Computed values

α-cristobalite SiO2(101) at a single-silanol coverage of 4.9 groups/nm², etch step (*CH2)SiF3 + H2O(g) → *CH3 + SiF3(OH)(g) (H2O breaking the last Si-C back bond), 1.63 nm² cell; HSE06-D3(BJ)//r2SCAN+rVV10 with a CCSD(T) cluster correction (remark: not checked against measurements); adsorption energy before reaction (negative if bound): -0.56 eV; reaction energy (from the separated reactants to the separated products): -0.67 eV; reaction energy (from the separated reactants to the adsorbed products, before desorption): -1.35 eV; desorption energy of the gaseous product: 0.68 eV